{"compound": "bixbyite In2O3", "system": "(N_O + F_i) complex, charge -1, spin 1/2, about C1 symmetry, nucleus: In with 5 O at 2.14 to 2.29 Å and 1 N at 2.18 Å, 2.18 Å from the atom with the most spin", "method": "HSE06", "remark": "a lower, rearranged state exists; the isotropic part lacks core polarization", "isotropic ¹¹⁵In hyperfine coupling a [MHz]": -164, "axial ¹¹⁵In hyperfine coupling b (A∥ = a + 2b) [MHz]": -3.44}